Computed values

dissociation of adsorbed CH₃CHCHC into adsorbed CH₂CHCHC and H on the Al/Ru-terminated RuAl(110) surface | harmonic transition-state theory on optB88-vdW//rev-vdW-DF2 (remark: the same calculation in rev-vdW-DF2 missed its lab check on barriers) | log10(k_f/s⁻¹) at 200 °C 6.4 | log10(k_f/s⁻¹) at 300 °C 7.3 | log10(k_f/s⁻¹) at 400 °C 8.0 | log10 of the reverse rate constant in s⁻¹ at 300 °C, per site at unit coverages 6.7
dissociation of adsorbed HCOOH into COOH* and H* on Ru(0001) bearing 2.9 trimethylenemethane per nm², 1.02 nm² cell, tmm: trimethylenemethane | harmonic transition-state theory on RPBE//rev-vdW-DF2 (remark: the barrier may be far too high, as the top wasn't joined to the reactant; no saddle, as the path falls straight to the products; the reactant is unbound in this method, so this means little) | log10(k_f/s⁻¹) at 200 °C 9.9 | log10(k_f/s⁻¹) at 300 °C 10.4 | log10(k_f/s⁻¹) at 400 °C 10.8
reaction HfCpNCl2* → HfCpNCl* + Cl* on Hf/N-terminated HfN(100) | harmonic transition-state theory on RPBE//rev-vdW-DF2 | log10(k_f/s⁻¹) at 200 °C 11.6 | log10(k_f/s⁻¹) at 300 °C 11.7 | log10(k_f/s⁻¹) at 400 °C 11.8 | log10 of the reverse rate constant in s⁻¹ at 300 °C, per site at unit coverages 6.7
decomposition of the NH adsorbate to H and N adatoms on aluminum-terminated Ni₂Al₃(10-11) | harmonic transition-state theory on optB88-vdW//rev-vdW-DF2 (remark: the same calculation in rev-vdW-DF2 missed its lab check on barriers) | log10(k_f/s⁻¹) at 200 °C 0.0 | log10(k_f/s⁻¹) at 300 °C 2.3 | log10(k_f/s⁻¹) at 400 °C 4.0 | log10 of the reverse rate constant in s⁻¹ at 300 °C, per site at unit coverages -3.5
decomposition of adsorbed SiH(CH₃)₃ to adsorbed SiH(CH₃)₂ and adsorbed CH₃ on Ir(111) with 11.6 preadsorbed F atoms per nm², 1.03 nm² surface supercell | harmonic transition-state theory on optB88-vdW//rev-vdW-DF2 (remark: the same calculation in rev-vdW-DF2 missed its lab check on clean surfaces' barriers; an adsorbed state may be short-lived; only an estimate, as no saddle converged; may be too fast, as any rise to the separated fragments isn't counted) | log10(k_f/s⁻¹) at 200 °C 2.6 | log10(k_f/s⁻¹) at 300 °C 4.1 | log10(k_f/s⁻¹) at 400 °C 5.1
adsorbed Si₂H₆ reacting with adsorbed Br to give adsorbed SiH₃SiH₂ plus adsorbed HBr on the Si-terminated (10-12) surface of NbSi₂ precovered with 6.5 Br per nm², 1.53 nm² surface supercell | harmonic transition-state theory on r2SCAN+rVV10//rev-vdW-DF2 (remark: the same calculation in rev-vdW-DF2 missed its lab check on clean surfaces' barriers; the surface itself rearranges; an adsorbed state may be short-lived; the barrier may be too high, as the path starts above the reactants' lowest state; the layer rearranges into a higher form than its reference, and a lower one may exist) | log₁₀(k_1/s⁻¹), forward step, per site with θ = 1 for each adsorbed reactant, T = 200 °C -11.4 | log₁₀(k_1/s⁻¹), forward step, per site with θ = 1 for each adsorbed reactant, T = 300 °C -7.4 | log₁₀(k_1/s⁻¹), forward step, per site with θ = 1 for each adsorbed reactant, T = 400 °C -4.5
the reaction MoBr4* → MoBr3* + Br* on Mo(110) precovered with 10.7 NH per nm², 1.12 nm² cell | harmonic transition-state theory on optB88-vdW//rev-vdW-DF2 (remark: the same calculation in rev-vdW-DF2 missed its lab check on clean surfaces' barriers; an adsorbed state may be short-lived; may be too fast, as any rise to the separated fragments isn't counted) | log10(k_f/s⁻¹) at 200 °C 12.4 | log10(k_f/s⁻¹) at 300 °C 12.4 | log10(k_f/s⁻¹) at 400 °C 12.4
Rh(100): cyclo[CH₂CH₂CH₂CH₂CH₂CH₂]* → cyclo[CH₂CH₂CH₂CH₂CH₂CH]* + H* | harmonic transition-state theory on rev-vdW-DF2 (remark: this method missed its lab check on barriers) | log10(k_f/s⁻¹) at 200 °C 8.8 | log10(k_f/s⁻¹) at 300 °C 9.4 | log10(k_f/s⁻¹) at 400 °C 9.9 | log10 of the reverse rate constant in s⁻¹ at 300 °C, per site at unit coverages 8.1 | log10 of the fraction of gas-phase collisions with the surface that lead to reaction at 300 °C -0.1
reaction ScCp2* + H* → Sc(Cp)* + CpH* on Sc/Si-terminated ScSi(010) (axes c < a < b) | harmonic transition-state theory on RPBE//rev-vdW-DF2 (remark: the path's real top is probably higher; only an estimate, as no saddle converged) | log₁₀(k_1/s⁻¹), forward step, per site with θ = 1 for each adsorbed reactant, T = 200 °C -13.5 | log₁₀(k_1/s⁻¹), forward step, per site with θ = 1 for each adsorbed reactant, T = 300 °C -8.8 | log₁₀(k_1/s⁻¹), forward step, per site with θ = 1 for each adsorbed reactant, T = 400 °C -5.5 | log10 of the reverse rate constant in s⁻¹ at 300 °C, per site at unit coverages 6.4
the reaction CH3O* → CH3* + O* on Si/Ti-terminated C54-TiSi2(131) (axes a < b < c) | harmonic transition-state theory on RPBE//rev-vdW-DF2 | log10(k_f/s⁻¹) at 200 °C -6.1 | log10(k_f/s⁻¹) at 300 °C -2.9 | log10(k_f/s⁻¹) at 400 °C -0.7 | log10 of the reverse rate constant in s⁻¹ at 300 °C, per site at unit coverages -9.1
the reaction TaBr5* → TaBr4* + Br* on Si-terminated TaSi2(10-12) precovered with 11.8 Si per nm², 1.53 nm² cell | harmonic transition-state theory on rev-vdW-DF2 (remark: this method missed its lab check on clean surfaces' barriers; may be too fast, as any rise to the separated fragments isn't counted) | log10(k_f/s⁻¹) at 200 °C 11.6 | log10(k_f/s⁻¹) at 300 °C 11.8 | log10(k_f/s⁻¹) at 400 °C 12.0 | log10 of the fraction of gas-phase collisions with the surface that lead to reaction at 300 °C 0.0
surface reaction MoCl₅(a) → MoCl₄(a) + Cl(a) on the Si termination of tetragonal MoSi₂(112) in the presence of 4.8 preadsorbed Cl atoms per nm², 1.24 nm² surface supercell | harmonic transition-state theory on RPBE//rev-vdW-DF2 (remark: the surface itself rearranges; the layer rearranges into a higher form than its reference, and a lower one may exist; it may split as it lands; may be too fast, as any rise to the separated fragments isn't counted; the reactant is unbound in this method, so this means little) | log10(k_f/s⁻¹) at 200 °C 7.7 | log10(k_f/s⁻¹) at 300 °C 8.6 | log10(k_f/s⁻¹) at 400 °C 9.3
the reaction SiH3CH3* → SiH2CH3* + H* on Ni/Si-terminated NiSi(111) precovered with 0.6 iPr-dad per nm², 1.54 nm² cell, iPr-dad: 1,4-diisopropyl-1,4-diazabutadiene | harmonic transition-state theory on RPBE//rev-vdW-DF2 (remark: an adsorbed state may be short-lived; the saddle is mainly another motion than the bond's breaking; the reactant is unbound in this method, so this means little) | log10(k_f/s⁻¹) at 200 °C 7.7 | log10(k_f/s⁻¹) at 300 °C 8.4 | log10(k_f/s⁻¹) at 400 °C 8.8
CH₃(ad) → CH₂(ad) + H(ad) on RhAl(110) (Al/Rh-terminated) with CH₃ precoverage 7.9 nm⁻², 1.01 nm² surface supercell | harmonic transition-state theory on RPBE//rev-vdW-DF2 | log10(k_f/s⁻¹) at 200 °C 4.1 | log10(k_f/s⁻¹) at 300 °C 5.6 | log10(k_f/s⁻¹) at 400 °C 6.7 | log10 of the reverse rate constant in s⁻¹ at 300 °C, per site at unit coverages 7.1
dissociation of adsorbed SiHI₂ into adsorbed SiHI and I on the Co/Si-terminated CoSi₂(110) surface | harmonic transition-state theory on optB88-vdW//rev-vdW-DF2 (remark: the same calculation in rev-vdW-DF2 missed its lab check on barriers) | log10(k_f/s⁻¹) at 200 °C 11.7 | log10(k_f/s⁻¹) at 300 °C 11.8 | log10(k_f/s⁻¹) at 400 °C 11.9 | log10 of the reverse rate constant in s⁻¹ at 300 °C, per site at unit coverages 10.2
reaction Al(dmap)I2* → AlI2* + dmap* on Al/Cu-terminated θ-CuAl2(101), dmap: 1-dimethylamino-2-propoxide | harmonic transition-state theory on rev-vdW-DF2 (remark: this method missed its lab check on barriers; an earlier saddle may be higher) | log10(k_f/s⁻¹) at 200 °C 3.2 | log10(k_f/s⁻¹) at 300 °C 5.0 | log10(k_f/s⁻¹) at 400 °C 6.3 | log10 of the reverse rate constant in s⁻¹ at 300 °C, per site at unit coverages 5.3 | log10 of the fraction of gas-phase collisions with the surface that lead to reaction at 300 °C -0.8
ZrHI₃* → ZrI₃* + H* on the Al-terminated D0₂₃ ZrAl₃(110) surface | harmonic transition-state theory on rev-vdW-DF2 (remark: this method missed its lab check on barriers) | log10(k_f/s⁻¹) at 200 °C 8.2 | log10(k_f/s⁻¹) at 300 °C 9.1 | log10(k_f/s⁻¹) at 400 °C 9.7 | log10 of the reverse rate constant in s⁻¹ at 300 °C, per site at unit coverages 12.4
the reaction Si3H8* → SiH3SiH2* + SiH3* on Si-terminated PtSi(011) (axes b < a < c) precovered with 3.8 CH2CHCH2 per nm², 1.58 nm² cell | harmonic transition-state theory on RPBE//rev-vdW-DF2 (remark: the layer rearranges into a higher form than its reference, and a lower one may exist; a lower path, on which other bonds change too, may exist; the reactant is unbound in this method, so this means little) | log10(k_f/s⁻¹) at 200 °C -17.6 | log10(k_f/s⁻¹) at 300 °C -12.4 | log10(k_f/s⁻¹) at 400 °C -8.9